Task: estimate the r2SCAN meta-GGA result for Li<sub>Pd</sub> in tetragonal PdRhSc<sub>2</sub> [No. 123] (sublattice concentration 1/8).
Answer: ΔE<sub>sub</sub> 1.73 eV

Task: estimate the r2SCAN meta-GGA result for As<sub>Sn</sub> (site 4 of 6) in trigonal AuCuInSn<sub>3</sub> [No. 156] (sublattice concentration 1/18).
Answer: ΔE<sub>sub</sub> 0.06 eV

Q: What does BLYP give for Pt<sub>Ni</sub> in D011 nickel trialuminide (sublattice concentration 1/8) (remark: doubtful: it includes the strain energy of another functional's geometry)?
A: The ΔE<sub>sub</sub> is -1.08 eV.

Task: estimate the vdW-DF2 result for S<sub>N</sub> (site 1 of 4) in monoclinic Al<sub>2</sub>AsInN<sub>2</sub> [No. 8] (sublattice concentration 1/12) (remark: doubtful: it includes the strain energy of another functional's geometry).
Answer: ΔE<sub>sub</sub> -0.73 eV

Task: estimate the MACE-MPA-0 (machine-learned potential) result for Mn<sub>Ti</sub> (6-fold site) in monoclinic Ni<sub>4</sub>Si<sub>4</sub>Ti<sub>3</sub> [No. 12] (sublattice concentration 1/9).
Answer: ΔE<sub>sub</sub> 1.65 eV

Q: What does GGA-PBEsol give for Co<sub>Pd</sub> (next to 8 Pd and 4 Sc) in tetragonal HfPd<sub>6</sub>Sc [No. 123] (sublattice concentration 1/24) (remark: doubtful)?
A: The ΔE<sub>sub</sub> is 1.65 eV.

Task: estimate the r²SCAN+rVV10 result for Si<sub>Zn</sub> in kesterite CZTS (sublattice concentration 1/4) (remark: doubtful: it includes the strain energy of another functional's geometry).
Answer: ΔE<sub>sub</sub> 2.61 eV

Q: What does GGA-PBEsol give for Ti<sub>Sc</sub> in tetragonal Cu<sub>2</sub>ScSi<sub>2</sub> [No. 139] (sublattice concentration 1/5)?
A: The ΔE<sub>sub</sub> is 1.15 eV.

Task: estimate the r²SCAN+rVV10 result for Si<sub>As</sub> in rhombohedral arsenic (sublattice concentration 1/54) (remark: doubtful: it includes the strain energy of another functional's geometry).
Answer: ΔE<sub>sub</sub> 0.06 eV

Q: What does r2SCAN meta-GGA give for Bi<sub>Zn</sub> (site 4 of 5) in 15R-zinc sulfide (sublattice concentration 1/15)?
A: The ΔE<sub>sub</sub> is 3.45 eV.

Q: What does TM give for Hf substituting for Ta in TlTaF6 [Fm-3m] (1 in 4) (remark: doubtful: it includes the strain energy of another functional's geometry)?
A: The ΔE<sub>sub</sub> is 0.25 eV.

Task: estimate the AM05 result for P<sub>Se</sub> in tetragonal zinc aluminum selenide [No. 141] (sublattice concentration 1/32) (remark: doubtful: it includes the strain energy of another functional's geometry).
Answer: ΔE<sub>sub</sub> 2.03 eV

Q: What does r2SCAN meta-GGA give for Cu<sub>Ni</sub> in orthorhombic NiZr<sub>3</sub> [No. 63] (sublattice concentration 1/6)?
A: The ΔE<sub>sub</sub> is 0.71 eV.

Q: What does HSE06 hybrid DFT give for Fe<sub>As</sub> (8-fold site) in monoclinic niobium diarsenide [No. 12] (sublattice concentration 1/24)?
A: The ΔE<sub>sub</sub> is 2.60 eV.

Task: estimate the PET-MAD-S 1.6 (machine-learned potential) result for Y<sub>Pt</sub> in A15 Nb<sub>3</sub>Pt (sublattice concentration 1/8).
Answer: ΔE<sub>sub</sub> 3.51 eV

Task: estimate the MS-PBEl result for Fe<sub>Zn</sub> (site 5 of 5) in triclinic CdS<sub>2</sub>Se<sub>4</sub>Zn<sub>5</sub> [No. 1] (sublattice concentration 1/10) (remark: doubtful: it includes the strain energy of another functional's geometry).
Answer: ΔE<sub>sub</sub> 0.98 eV

Q: What does DFT-LDA give for B<sub>Ge</sub> in half-Heusler GeNiZr [No. 216] (sublattice concentration 1/8) (remark: doubtful: it includes the strain energy of another functional's geometry)?
A: The ΔE<sub>sub</sub> is 3.07 eV.

Q: What does HSE06 hybrid DFT give for Br<sub>Te</sub> (site 3 of 3) in monoclinic MgTe<sub>3</sub>Zn<sub>2</sub> [No. 9] (sublattice concentration 1/18)?
A: The ΔE<sub>sub</sub> is 1.35 eV.

Q: What does SevenNet-l3i5 (machine-learned potential) give for K<sub>La</sub> in tetragonal In<sub>6</sub>LaY [No. 123] (sublattice concentration 1/4)?
A: The ΔE<sub>sub</sub> is 2.02 eV.

Q: What does MACE-MPA-0 (machine-learned potential) give for Cu<sub>Cr</sub> in tetragonal CoCrGa<sub>2</sub>Ir<sub>2</sub>Ti<sub>2</sub> [No. 115] (sublattice concentration 1/4)?
A: The ΔE<sub>sub</sub> is -0.27 eV.

Task: estimate the r2SCAN meta-GGA result for K<sub>Sr</sub> (9-fold site) in Ruddlesden–Popper O<sub>7</sub>Sr<sub>3</sub>V<sub>2</sub> (sublattice concentration 1/12).
Answer: ΔE<sub>sub</sub> 1.91 eV

Task: estimate the HSE06 hybrid DFT result for Se<sub>P</sub> in tetragonal CeP<sub>2</sub>Ru<sub>2</sub> [No. 139] (sublattice concentration 1/10).
Answer: ΔE<sub>sub</sub> 1.70 eV

Q: What does DFT-LDA give for Ti substituting for Nb in CsNbCl6 [R-3m] (1 in 4) (remark: doubtful: it includes the strain energy of another functional's geometry)?
A: The ΔE<sub>sub</sub> is 0.44 eV.

Task: estimate the SevenNet-0 (machine-learned potential) result for Pd substituting for Ru in CaRu2Ga3 [Cmcm] (1 in 8).
Answer: ΔE<sub>sub</sub> -0.62 eV

Q: What does DFT-LDA give for Sb<sub>Sn</sub> in rhombohedral Bi<sub>2</sub>CaO<sub>6</sub>Sn [No. 146] (sublattice concentration 1/4)?
A: The ΔE<sub>sub</sub> is 2.23 eV.

Q: What does PET-OMat-S (machine-learned potential) give for Cu substituting for Cr in V5W2Cr [I4/mmm] (1 in 4)?
A: The ΔE<sub>sub</sub> is 0.61 eV.

Q: What does PET-MAD-S 1.6 (machine-learned potential) give for Pb substituting for Ga (site 2 of 5) in In3Ga5As7Sb [P1] (1 in 10)?
A: The ΔE<sub>sub</sub> is 1.29 eV.

Task: estimate the r2SCAN meta-GGA result for Ag<sub>Cu</sub> in tetragonal CuPd<sub>4</sub> [No. 139] (sublattice concentration 1/5).
Answer: ΔE<sub>sub</sub> 0.43 eV

Task: estimate the r²SCAN+SOC result for C<sub>B</sub> in cubic yttrium hexaboride [No. 221] (sublattice concentration 1/24) (remark: doubtful: it includes the strain energy of another functional's geometry).
Answer: ΔE<sub>sub</sub> 1.46 eV

Q: What does SG4 give for Pb<sub>Nb</sub> (7-fold site) in tetragonal Nb<sub>5</sub>Se<sub>4</sub> [No. 87] (sublattice concentration 1/15)?
A: The ΔE<sub>sub</sub> is 3.38 eV.

Task: estimate the GGA-PBEsol result for Sb<sub>Al</sub> in tetragonal aluminum [No. 139] (sublattice concentration 1/36).
Answer: ΔE<sub>sub</sub> 0.85 eV

Q: What does HSE06 hybrid DFT give for Ta substituting for Nb in ScNbO4 [Pnc2] (1 in 8) (remark: doubtful: it includes the strain energy of another functional's geometry)?
A: The ΔE<sub>sub</sub> is -0.53 eV.